Q: What does r2SCAN+U give for Ca2MnO3(PO4) (Cm)?
A: The average QTAIM atomic volume of Ca is 12.4 Å³, the average QTAIM atomic volume of Mn is 7.6 Å³, the average QTAIM atomic volume of P is 2.8 Å³ and the average QTAIM atomic volume of O is 16.4 Å³.

Q: What does r2SCAN meta-GGA give for V2MoAl (P42/mmc)?
A: The E_form is -0.2 eV/atom.

Q: What does r2SCAN meta-GGA give for SrAu₂P (I-4m2)?
A: The unscreened plasma frequency is 3.32 eV, the √⟨v_F²⟩ is 4.20 ×10⁵ m/s, the interconnect figure of merit ρλ is 21.0 ×10⁻¹⁶ Ω m², the lowest Drude plasma frequency is 2.83 eV, the largest intraband plasma frequency is 4.13 eV and the ρ × λ (best axis) is 16.2 ×10⁻¹⁶ Ω m².

Task: estimate the r2SCAN meta-GGA result for ScFe₂Pd₉ (P4/mmm).
Answer: K0 177 GPa

Task: estimate the r2SCAN meta-GGA result for Ni₂Ru₃Ir₆ (P-1).
Answer: occupation n_3d per Ni atom 8.8, occupied Ni 3d band center relative to the Fermi level -2.02 eV, occupation n_4d per Ru atom 7.2, occupied Ru 4d band center relative to the Fermi level -3.32 eV, occupation n_5d per Ir atom 7.8 and occupied Ir 5d band center relative to the Fermi level -3.92 eV

Task: estimate the r2SCAN meta-GGA result for Tb2Ir3Ge5 (Ibam).
Answer: imaginary part of the interband dielectric function at 3 eV 14 and imaginary part of the interband dielectric function at 5 eV 11

Q: What does r2SCAN shifted to the HSE06 gap give for KZnInF6 (P-31c)?
A: The static refractive index n(0) is 1.40, the high-frequency dielectric constant ε∞ is 1.97, the index of refraction at 589 nm is 1.41, the long-wavelength refractive-index anisotropy is 0.017, the refractive-index anisotropy at 589 nm is 0.018 and the Abbe value is 89.

Q: What does HSE06 hybrid DFT give for PaTiCl₆ (C2/m)?
A: The computed smallest valence-to-conduction band separation at the same k-point is 2.34 eV.